near-interface C dangling bond with three Si back-bonds at SiO2 on both polar faces of 4H-SiC, in model 4, 0.9 Å into the 4H-SiC from interface 2, the C face, (000-1), of 4H-SiC against SiO2 by TASK (remark: one site in one model; the same calculation in HSE06 failed its lab check) -> defect level (0/-1) above EV of 4H-SiC 1.38 eV